Computed values

Pt-Ni-Ga compound Pt2Ni8Ga (C2/m), (110) face, 6.9 Å thick film / MACE-MPA-0 (machine-learned potential) / surface energy γ: 2.32 J m⁻²
Pd-Ni-Sn compound PdNiSn (P-62m), (10-10) face, 18.4 Å thick film / DFT (PBEsol) / surface energy γ: 1.58 J m⁻²
Nb3Ga2C (niobium gallium carbide) (P4_132), (001) face, 7.0 Å thick film / r2SCAN+D3(BJ) / surface energy γ: 2.97 J m⁻²
Zr-Pt-Ag compound Zr4PtAg (P4/mmm), (101) face, 9.5 Å thick film / EAM (force field) / surface energy γ: 1.64 J m⁻²
Pt-Au-Ag compound PtAuAg2 (Pmm2), (110) face, 6.9 Å thick film / HSE06 hybrid DFT (remark: doubtful: it includes the strain energy of another functional's geometry) / surface energy γ: 0.95 J m⁻²
K2HgCl4 (potassium mercury chloride) (C2/m), (010) face, 10.4 Å thick film / r2SCAN meta-GGA / surface energy γ: 0.14 J m⁻²
B2NP (Pmn2_1), (100) face, 7.2 Å thick film / r2SCAN meta-GGA / surface energy γ: 0.18 J m⁻²
Sc2Co2Si (scandium cobalt silicide) (C2/c), (100) face, 12.7 Å thick film / DFT (PBEsol) / surface energy γ: 2.00 J m⁻²
ditungsten boride (I4/mcm), (101) face, 7.2 Å thick film / r2SCAN meta-GGA / surface energy γ: 3.47 J m⁻²
Ca-Pd-Bi compound CaPdBi (F-43m), (110) face, 11.8 Å thick film / WC (remark: doubtful: it includes the strain energy of another functional's geometry) / surface energy γ: 0.76 J m⁻²
In2Al2BAs5 (R3m), (11-20) face, 8.0 Å thick film / r2SCAN+D3(BJ)-ATM (remark: doubtful: it includes the strain energy of another functional's geometry) / surface energy γ: 0.56 J m⁻²
ordered In0.25Al0.75P (Cm), (010) face, 9.8 Å thick film / PET-OMat-S (machine-learned potential) / surface energy γ: 0.70 J m⁻²
Hf-Zn-In compound Hf2ZnIn (P4/mmm), (110) face, 8.5 Å thick film / PET-OMAD-S (machine-learned potential) / surface energy γ: 1.62 J m⁻²
Co-Ag-Al compound CoAgAl2 (I-4m2), (100) face, 11.0 Å thick film / r2SCAN+rVV10 / surface energy γ: 1.90 J m⁻²
Ir-Rh compound Ir3Rh (I4/mmm), (100) face, 9.5 Å thick film / HSE06 hybrid DFT (remark: doubtful: it includes the strain energy of another functional's geometry) / surface energy γ: 3.20 J m⁻²
LiUN2 (I41/amd), (001) surface, 16.5 Å film / PBEsol+SOC (remark: doubtful) / surface energy γ: 0.90 J m⁻²